DFT results

mBJ predicts that orthorhombic ZnGeN₂ (+0.75% axial strain in the [100] direction) has an electron band mass of 0.25 mₑ.
DFT-r2SCAN predicts that Y₂MgSiO₆ (R-3, rhombohedral) has an electron band mass of 1.24 mₑ.